Q: What does r2SCAN + Landauer transport give for the fcc Rh(111) / Si-terminated fluorite NiSi2(111) junction (lower crystal first, 13:7 ratio of surface cells, max. strain 2%, 5° between close-packed directions of adjacent crystals) (remark: this method missed its lab check on sharp joins of pure metals; an idealized interface; it has moments that may be an artifact)?
A: The specific resistance is 2.53 fΩ m², the mean electron reflection probability (incident from the lower Rh) is 87.0 %, the mean electron reflection probability (incident from the upper NiSi2) is 55.9 % and the Landauer conductance per area is 0.2822 ×10¹⁵ S/m².

Task: estimate the HSE result for C interstitial near SiO$_2$ on polar-face 4H-SiC (depth 6.8 Å in 4H-SiC, interface 1, (0001) Si-face 4H-SiC against SiO$_2$, 1 C + 2 Si coordinated (charge +2), 1 C + 3 Si coordinated (charge -2)) (remark: one site in one model; a lower state of another sort isn't counted; this method missed its lab check).
Answer: effective correlation energy U (charge +1) 0.74 eV

Task: estimate the DLPNO-CCSD(T)/CBS//B3LYP-D4 plus ωB97M-V/SMD solvation with no outer waters result for complex formation in water (S$_2$O$_3$²⁻ + [Ga(H$_2$O)$_6$]³⁺ ⇌ [Ga(S$_2$O$_3$)(H$_2$O)$_5$]⁺ + H$_2$O) (ligand, in any protonation state: thiosulfate) (remark: the same calculation in ωB97M-V/SMD missed its lab check; the method's mean absolute error on like measurements is 9.5 log units).
Answer: log10 of the binding constant at 25 °C 18.1

Q: What does ωB97M-V//ωB97X-D3(BJ) give for gaseous AlBr2(OMe2) (name: dibromo(dimethyl ether)aluminium) (remark: not checked against measurements)?
A: The adiabatic ionization energy is 5.72 eV.

Task: estimate the r²SCAN result for C on Si's site next to interstitial Cr in diamond cubic Si [Fd-3m] (charge 0, Cs symmetry, local vibrational mode: the highest of 2 found about its light atoms) (remark: further local modes may be missing).
Answer: share of the mode's kinetic energy (on the defect's C) 0.86, share of the mode's kinetic energy (on a Si 1.92 Å from the defect's C) 0.09 and angle of the motion from a ⟨111⟩ direction (for the defect's C) 8 degrees

Q: What does r²SCAN give for Mn substituting for Ru at the metastable form of the coincidence interface of RuAl(110) with O-terminated α-quartz SiO2(0001) (1.26 nm² of interface per solute atom, surface cell ratio 10:6, relative rotation 0°, residual SiO$_2$ strain 1.1% / -1%) (remark: not checked against measurements; an idealized interface, with no sites tried inside the SiO2; the partner has distorted; the clean interface may be only metastable; the host has moments that may be an artifact; the interface was relaxed in a higher electronic state; the conductor would break within itself first; the fracture surfaces are metastable; the bare oxygen-rich face may have a lower form)?
A: The free-surface segregation energy from a substitutional site in bulk RuAl (negative if bound) (solute on the RuAl fracture surface) is -1.36 eV.

Task: estimate the HSE result for an oxygen divacancy in wurtzite beryllium oxide [#186] (charge-state-specific ground-state geometry) (remark: not checked against measurements).
Answer: lowest principal value of the elastic dipole (positive if it expands the crystal) (charge +1, Fermi level at the valence band top) -3.0 eV, middle principal value of the elastic dipole (positive if it expands the crystal) (charge +1, Fermi level at the valence band top) -2.1 eV and highest principal value of the elastic dipole (positive if it expands the crystal) (charge +1, Fermi level at the valence band top) 3.6 eV

Q: What does HISS give for a Si dangling bond (backed by three N) near the interface of SiO2 on Si3N4 (6.8 Å into the amorphous Si3N4 from interface 1, Fermi level at the VBM of amorphous Si3N4, against H2 molecules) (remark: one site in one model; a lower state of another sort isn't counted; not checked against measurements)?
A: The formation energy from the H-passivated site (charge -1) is 5.56 eV.

Task: estimate the r2SCAN+rVV10 result for octafluorocyclobutane adsorbed on bare θ-TaN(0001), ending in Ta (coverage 1.12 per nm², reacted: split into C4F6 (unbound) and 2 × F (on Ta), 2 C-F bonds opened) (remark: this method missed its lab check; the surface is metastable, as it has a lower form; other products may be lower).
Answer: reactive adsorption energy from the gas (negative if exothermic) -5.27 eV

Task: estimate the LAK on r2SCAN geometries result for an O atom (bonded to 2 Ga and 1 Zn; 3.32 Å from the defect) at interstitial H (charge +1; as a hydroxyl; nearest metals Zn at 2.3 Å, In at 2.5 Å, Zn at 2.6 Å, Ga at 2.6 Å and Zn at 2.8 Å) in InGaZnO$_4$ with an amorphous structure (remark: such values missed their lab check; a learned potential made the glass).
Answer: quadrupole coupling C_Q of ¹⁷O 5.14 MHz

Task: estimate the transition-state theory on rev-vdW-DF2//r2SCAN+rVV10 result for the reaction O-H* + SiMe2(NMe2)2 → O-SiMe2(NMe2)* + HNMe2 (SiMe2(NMe2)2 = bis(dimethylamino)dimethylsilane) on monoclinic ZrO$_2$($\bar{1}$11), hydroxylated (4.5 bridging OH per nm²) (10 Pa gas pressure, 1.33 nm² cell) (remark: this method missed its lab check on sticking probabilities; includes a rearrangement of the surface).
Answer: Arrhenius activation energy of the reaction from the adsorbed state (250 °C) 0.85 eV and log10 of the rate constant of the reaction from the adsorbed state in s⁻¹ (250 °C) 5.3

Q: What does r²SCAN give for the pure-edge Lomer dislocation with b = a/2⟨110⟩ in cubic BN (boron nitride) [#216] (dislocation with b = 1/2⟨110⟩ lying along ⟨110⟩ in the (001) slip plane, lowest-lying core structure located, periodic dipole model, 11 Å between cores) (remark: not checked against measurements; the crystal between the cell's cores is strongly sheared)?
A: The smallest bond angle (at the N core) is 96 degrees, the largest bond angle (at the N core) is 127 degrees, the lowest change in an atom's Voronoi volume from the bulk (at the N core) is -14.0 % and the highest change in an atom's Voronoi volume from the bulk (at the N core) is 24.0 %.

Q: What does ωB97M-V/SMD//B3LYP-D4 with no outer waters give for [RuO$_2$(H$_2$O)$_4$]2+ (solvent: water) (octahedral, spin multiplicity 3)?
A: The Wiberg bond order from Ru to oxo is 1.61, the lowest Wiberg bond order from Ru to water is 0.21 and the highest Wiberg bond order from Ru to water is 0.35.

Task: estimate the PBEsol + Boltzmann transport result for Ta2Be [I4/mcm] (remark: the same calculation in r2SCAN missed its lab check; the mean free path is too short for Boltzmann transport to be reliable).
Answer: phonon-limited resistivity at 295 K (along a) 43.0 μΩ cm, phonon-limited resistivity at 295 K (along c) 24.8 μΩ cm and phonon-limited resistivity at 295 K (averaged over directions) 34.5 μΩ cm

Q: What does r²SCAN give for an O atom (bonded to 3 In; 3.67 Å from the defect) at an O vacancy holding one H (charge +1; as H on metal; the missing O was bonded to 3 In and 1 Zn; nearest metals In at 2.0 Å, In at 2.2 Å, Zn at 2.2 Å, In at 2.7 Å and In at 3.5 Å) in amorphous 5:1:3 indium-gallium-zinc oxide (remark: such values missed their lab check; a learned potential made the glass)?
A: The quadrupole coupling C_Q of ¹⁷O is 6.14 MHz and the field-gradient asymmetry η is 0.45.

Task: estimate the B2GP-PLYP-D3(BJ)//ωB97X-D3(BJ) result for the gas-phase dissociative ionization e⁻ + Hf(NMe2)3(OH) → Hf(NMe2)3 + OH⁺ + 2 e⁻ (remark: not checked against measurements).
Answer: thermochemical threshold energy at 0 K 18.75 eV

Task: estimate the rev-vdW-DF2 result for BHCl adsorbed on Cu(111).
Answer: shortest bond from adsorbate B to surface Cu 2.06 Å, shortest bond from adsorbate H to surface Cu 1.72 Å, B-H bond length within the adsorbate 1.28 Å and B-Cl bond length within the adsorbate 1.77 Å

Q: What does CCSD(T)//ωB97X-D3(BJ) give for the reaction SiH$_2$=NH(g) + e⁻ → SiH$_2$N(g) + H⁻(g) (parent molecule: silanimine) (remark: not checked against measurements)?
A: The thermochemical threshold energy at 0 K is 3.90 eV.

Q: What does HSE06 ΔSCF on r2SCAN+rVV10 geometries give for a C atom (in C12H30HfN3; bonded to 3 H and C; one of 6 alike) of the adsorbed product of the step O-H* + Hf(NEt2)4 → O-Hf(NEt2)3* + HNEt2 on α-cristobalite SiO$_2$ (101) with silanol number α$_{OH}$ = 4.9 nm⁻² (single silanols) (0.61 nm⁻² coverage) (remark: its lab check passed, but had no case like this; the product may have lower forms)?
A: The core-level C 1s binding energy (from the vacuum level of the adsorbate-free surface, calibrated to one measured line) is 289.83 eV.

Q: What does PBE0-D3(BJ) give for gaseous InMe3(py) (py: pyridine)?
A: The dipole moment is 5.68 D, the HOMO energy is -6.27 eV, the calculated HOMO-LUMO gap is 4.53 eV, the zero-point energy is 515.4 kJ/mol, the standard entropy at 298 K is 506 J/(mol K) and the harmonic wavenumber of the strongest infrared band is 3127 cm-1.

Q: What does r2SCAN-D4/SMD//B3LYP-D4 give for the aqueous cleavage of the Si-O bond of SiF2-O in the ring SiF2O(SiH2O)4 (a cluster model of SiO2) by water (helped by H3PO4) (1 M etchant, 3 more waters treated explicitly, associative channel) (remark: this method missed its lab check)?
A: The Gibbs energy barrier at 25 °C (largest rise from the reactants or any minimum reached first) is 51.5 kJ/mol and the log10 of the Eyring rate per bond in s⁻¹ (25 °C, 1 mol/L of etchant) is 3.8.

Q: What does HSE06 (relaxed in HSE06) give for O at an interstitial site in amorphous In-Ga-Zn oxide (In:Ga:Zn = 1:1:2 at. ratio) (at a site where it rests at charge 0 as a peroxide ion, with O bonded to Ga at 2.13 Å, Zn at 2.16 Å, In at 2.22 Å, and O bonded to Ga at 1.91 Å, Zn at 2.10 Å, Zn at 2.11 Å) (remark: a learned potential made the glass; not checked against measurements, and a related check on crystals missed; one site in one model; includes a lasting rearrangement of the glass)?
A: The transition level below conduction band (-1/-2) is 1.20 eV, the transition level above valence band (0/-2) is 1.54 eV and the transition level above valence band (-1/-2) is 1.26 eV.

Task: estimate the r2SCAN-D4//ωB97X-D3(BJ) result for the gas-phase dissociative ionization e⁻ + GeMe(NH2)3 → GeMe(NH2)2 + NH2⁺ + 2 e⁻ (remark: not checked against measurements).
Answer: thermochemical threshold energy at 0 K 14.54 eV

Task: estimate the GGA-PBEsol result for the 8-formula-unit perovskite SrTiO$_3$ cell containing 1 Bi and 1 Li in place of Sr atoms (lowest arrangement found, stress-free, space group P4mm, pseudocubic axes a ≤ b ≤ c, single domain at 0 K and fixed strain) (remark: the same calculation in r2SCAN+rVV10 missed its lab check; the cell is polar, so this may be a frozen ferroelectric's response; omits the quantum motion that keeps real SrTiO3 non-polar).
Answer: permittivity between fields of ±1 MV/cm (along b) 97.9, polarization induced by 1 MV/cm (along b) 8.58 μC/cm² and energy density stored at 1 MV/cm (along b) 4.16 J/cm³